crystal  case  theory  result
aqueous-phase [Hf(C2H3O2)2(H2O)4]2+  dodecahedral, singlet, ligand bound by 4 carboxyl O; ligand, in any protonation state: acetate  ωB97M-V/SMD//B3LYP-D4 with no outer waters  IAO partial charge of Hf 1.84 e; mean intrinsic atomic orbital charge per acetate ligand -0.43 e; mean IAO partial charge on the H₂O ligands 0.26 e; IAO charge on the most positive H 0.458 e
water-solvated [Hf(C6H6NO6)(OH)(H2O)3] complex  dodecahedral, singlet, ligand bound by 1 amine N and 3 carboxyl O; ligand, in any protonation state: nitrilotriacetate  ωB97M-V/SMD//B3LYP-D4 with no outer waters  IAO partial charge of Hf 1.70 e; intrinsic atomic orbital charge on the nitrilotriacetate ligand -1.81 e; partial charge on the hydroxide ligand from intrinsic atomic orbital analysis -0.48 e; mean IAO partial charge on the H₂O ligands 0.20 e; IAO charge on the most positive H 0.444 e